Computed values

| compound | symmetry | system | theory | remark | isotropic HFCC of ¹⁰¹Ru [MHz] | axial component b of the ¹⁰¹Ru hyperfine tensor (A∥ = A_iso + 2b) [MHz] |
|---|---|---|---|---|---|---|
| 3C-SiC | F-43m | Ru on Si's site, 3C polytype, charge +1, spin 1/2, about D2d symmetry, nucleus: Ru with 4 C at 1.96 Å, part of the defect and with the most spin | DD-PBE0 on HSE06 geometries | transition-metal guests' couplings missed their lab check; the orbital term is left out, and may be large | 42.3 | -28.2 |